Calculated properties

Formula  Space group  Theory  Reflectivity (450 nm) [%]  Reflectivity (550 nm) [%]  Reflectivity (633 nm) [%]  Reflectivity (650 nm) [%]
Nb4Al2CN  No. 164  DFT-r2SCAN  46  48  53  54
SrZn6Al4  No. 187  DFT-r2SCAN  77  79  77  77
Ta2Cr3Si  No. 166  DFT-r2SCAN  57  59  60  60
Ca5Pd6Sn  Immm  DFT-r2SCAN  46  58  65  66